Simulation summary

| formula | symmetry | case | functional | defect formation enthalpy ΔHf [eV] |
|---|---|---|---|---|
| CsH6AsC2Se2 | C2/c | neutral Cs vacancy, 48-atom cell, from the pure elements | PET-OMat-S (machine-learned potential) | 2.89 |
| CaTi2Ga4 | No. 139 | neutral Ti vacancy (V_Ti), 28-atom supercell, elemental reference states | r2SCAN | 1.76 |